Computed values

According to r²SCAN, Hf<sub>3</sub>BN<sub>2</sub> [Cmcm] has a formation energy per atom of -1.53 eV per atom. At the r²SCAN level, η-Hf<sub>3</sub>N<sub>2</sub> [R-3m] shows a formation energy per atom of -1.64 eV per atom.